{"formula": "TaIr", "case": "slab model of the (101) surface, about 11 Å thick ({210} on the underlying cubic axes)", "xc": "mBEEF", "work function φ [eV]": 4.88}
{"formula": "Ti3Ni", "sg": "P4/mmm", "xc": "DFT (PBEsol)", "density of electronic states g(E) within roughly 0.4 eV on either side of the Fermi level [states/eV per atom]": 1.140}
{"formula": "MgAg4Al2(0001) surface", "sg": "R-3m", "case": "13.9 Å film", "xc": "WC", "work function φ [eV]": 3.94}
{"formula": "VRuNiGa", "sg": "I-4m2", "case": "point defect Mn_Ni, 1 in 8", "xc": "rev-vdW-DF2", "remark": "doubtful: it includes the strain energy of another functional's geometry", "substitution energy [eV]": 0.11}
{"formula": "Cu4MoWSe8", "sg": "I-4m2", "xc": "HSE06 hybrid DFT", "calculated band gap [eV]": 1.50}
{"formula": "MoRu2Si", "sg": "P4/mmm", "xc": "HSE06 hybrid DFT", "remark": "doubtful: it includes the strain energy of another functional's geometry", "E_form [eV atom⁻¹]": -0.47}
{"formula": "Ba2SH2", "sg": "P-3m1", "case": "point defect Se_S, 1 in 6", "xc": "HSE06 hybrid DFT", "substitution energy [eV]": 0.08}
{"formula": "Ti5Mn4Co", "sg": "P4/mmm", "case": "neutral Ti vacancy (site 1 of 3), 40-atom cell", "xc": "r2SCAN meta-GGA", "remark": "doubtful", "density of electronic states g(E) within roughly 0.4 eV on either side of the Fermi level [states/eV per atom]": 0.741, "spin polarization ratio near the Fermi energy [%]": -35.93, "net spin magnetization integrated over the cell [Bohr magnetons]": 16.84, "maximum atom-resolved spin moment [Bohr magnetons]": 2.957}
{"formula": "Ca2PN3(001) surface", "sg": "Cmce", "case": "11.2 Å film", "xc": "r2SCAN meta-GGA", "IP [eV]": 4.24}
{"formula": "tetragonal scheelite BVO", "sg": "I4_1/a", "case": "point defect Co_Bi, 1 in 4", "xc": "r²SCAN+rVV10", "net spin magnetization integrated over the cell [Bohr magnetons]": 4, "maximum atom-resolved spin moment [Bohr magnetons]": 2.923}
{"formula": "MnFeAl(110) surface", "sg": "I4mm", "case": "9.4 Å film", "xc": "DFT (PBEsol)", "remark": "doubtful", "magnetic moment [μB per atom]": 0.33}
{"formula": "Ti2ZnGe3(010) surface", "sg": "Amm2", "case": "5.5 Å film", "xc": "SG4", "remark": "doubtful: it includes the strain energy of another functional's geometry", "surface energy γ [J/m2]": 2.10}
{"formula": "Ta2SnO6(110) surface", "sg": "C2/m", "case": "7.1 Å film", "xc": "DFT (PBEsol)", "IP [eV]": 5.73}
{"formula": "Ta5Se2", "sg": "I4/mmm", "case": "free-standing 2D crystal, 1 layer", "xc": "r²SCAN+D3(BJ)", "density of electronic states g(E) within roughly 0.2 eV on either side of the Fermi level [states/eV per atom]": 0.621}
{"formula": "CuSbTe", "sg": "P213", "case": "I substituting for Te, 1 in 8", "xc": "PET-OMAD-S (machine-learned potential)", "substitution energy [eV]": 0.17}
{"formula": "Ta5WMo6(001) surface", "sg": "Immm", "case": "6.8 Å film", "xc": "HSE06 hybrid DFT", "work function φ [eV]": 4.74}
{"formula": "TiSn2TaS8", "sg": "P2/m", "case": "free-standing 2D crystal, 3 layers", "xc": "rVV10", "remark": "doubtful: the cells may differ in a second way, such as a distortion that only some of them made, so their differences needn't come from the stated change", "work function φ [eV]": 6.00}
{"formula": "MoPd9Ag2", "sg": "P4/mmm", "case": "neutral point defect O_i, 24-atom cell", "xc": "r2SCAN meta-GGA", "density of electronic states g(E) within roughly 0.4 eV on either side of the Fermi level [states/eV per atom]": 0.745}
{"formula": "tin sesquiselenide(001) surface", "sg": "Pnma", "case": "14.3 Å film", "xc": "HSE06 hybrid DFT", "remark": "doubtful: it includes the strain energy of another functional's geometry", "surface energy γ [J/m2]": 0.04}
{"formula": "Ba2SrZn2Ga2(11-20) surface", "sg": "R-3m", "case": "6.7 Å film", "xc": "r2SCAN meta-GGA", "mean nearest-neighbor separation [Å]": 2.864, "extent of the slab's atomic coordinates along the surface normal [Å]": 4.863, "shortest interatomic distance [Å]": 2.484}
{"formula": "Co2Pt2NiAl(010) surface", "sg": "C2/m", "case": "3.7 Å film", "xc": "PBEsol+DMFT", "largest screened d-shell local moment in the paramagnetic phase [Bohr magnetons]": 1.727, "largest instantaneous d-electron local moment [Bohr magnetons]": 1.921, "mass enhancement factor": 8.252}
{"formula": "WFePt2(110) surface", "sg": "P4/mmm", "case": "5.8 Å film", "xc": "r²SCAN+rVV10", "remark": "doubtful: it includes the strain energy of another functional's geometry", "surface energy γ [J/m2]": 3.09}
{"formula": "Cs3K2LiBi2", "sg": "R-3m", "xc": "HSE06 hybrid DFT", "Voigt–Reuss–Hill shear modulus [GPa]": 6.01, "Young's modulus (Voigt–Reuss–Hill average) [GPa]": 15.26, "elastic stiffness constant C11 [GPa]": 23.35, "elastic stiffness constant C12 [GPa]": 7.68, "elastic stiffness constant C13 [GPa]": 2.46, "elastic stiffness constant C33 [GPa]": 27.17}
{"formula": "Pt2CuAl3", "sg": "P-4m2", "case": "point defect Ga_Al (next to 4 Pt), 1 in 12", "xc": "DFT-LDA", "density of electronic states g(E) within roughly 0.4 eV on either side of the Fermi level [states/eV per atom]": 0.382}
{"formula": "Li2PbGeSe4", "sg": "I-42m", "case": "neutral point defect Ge_Li, 32-atom cell, from the pure elements", "xc": "r2SCAN meta-GGA", "remark": "doubtful: it includes the strain energy of another functional's geometry", "formation enthalpy [eV]": 3.74}
{"formula": "YSc3Ni4", "sg": "R-3m", "case": "(10-10) surface, 3.8 Å film", "xc": "HSE06 hybrid DFT", "remark": "doubtful: it includes the strain energy of another functional's geometry", "surface energy γ [J/m2]": 1.41}
{"formula": "CsLaTe2", "sg": "R-3m", "xc": "HSE06 hybrid DFT", "calculated largest gap near E_F [eV]": 2.388, "calculated HOMO-LUMO gap [eV]": 2.388}
{"formula": "ZnSnSi2O7", "sg": "C2/c", "case": "neutral point defect Zn_Sn, 44-atom cell", "xc": "AM05", "net spin magnetization integrated over the cell [Bohr magnetons]": 1.998, "maximum atom-resolved spin moment [Bohr magnetons]": 0.232}
{"formula": "Ni3AuIn8", "sg": "Ibam", "xc": "HSE06 hybrid DFT", "calculated band gap [eV]": 0.00}
{"formula": "CuV2F12", "case": "point defect O_F (site 6 of 6) in a sheet, 8.33% O", "xc": "LDA+U", "net spin magnetization integrated over the cell [Bohr magnetons]": 2, "maximum atom-resolved spin moment [Bohr magnetons]": 1.021}
{"formula": "ilmenite-type magnesium metasilicate", "case": "point defect Au_Si, 25% Au", "xc": "MVS", "net spin magnetization integrated over the cell [Bohr magnetons]": 0.999, "maximum atom-resolved spin moment [Bohr magnetons]": 0.453}
{"formula": "SnCoGe(110) surface", "sg": "F-43m", "case": "10.4 Å film", "xc": "DFT-LDA", "remark": "doubtful: it includes the strain energy of another functional's geometry", "surface energy γ [J/m2]": 1.26}